According to HSE, a regular Si atom (as a self-trapping site) near the interface of HfO2/SiO2 on Si(110) (1.6 Å into the amorphous SiO2 from interface 3, the second interface of SiO2 with HfO2, at a site bonded to 4 O, Fermi level at the VBM of Si) (remark: one site in one model; not checked against measurements) has a formation energy relative to the as-built neutral site at charge 0 of 0.00 eV.